Compound	Case	Method	Remark	Lower limit of log10 of the uptake rate on Cu(111) over that on Ta2O5 (150 °C)	Lower limit of log10 of the uptake rate on Cu(111) over that on Ta2O5 (250 °C)	Lower limit of log10 of the uptake rate on Cu(111) over that on Ta2O5 (350 °C)	Upper limit of log10 of the uptake rate on Cu(111) over that on Ta2O5 (150 °C)	Upper limit of log10 of the uptake rate on Cu(111) over that on Ta2O5 (250 °C)	Upper limit of log10 of the uptake rate on Cu(111) over that on Ta2O5 (350 °C)
bare Cu(111) as against amorphous Ta2O5 with 4.7 × 10¹⁴ OH/cm²	initial uptake of HfCl4 with no inhibitor, 10 Pa precursor partial pressure	transition-state theory on optB88-vdW//r2SCAN+rVV10 (no better than guessing on published processes)	r2SCAN+rVV10 missed its lab check on sticking probabilities; first steps on ideal surfaces, not a film's selectivity; one patch of a glass that a learned potential made; the limits are for a further step that takes 1 s or no time; the slab has a lower form; this approach missed its lab check on selectivity; uptake on Ta2O5 may be too high	-8.1	-9.6	-10.6	0.0	0.0	0.0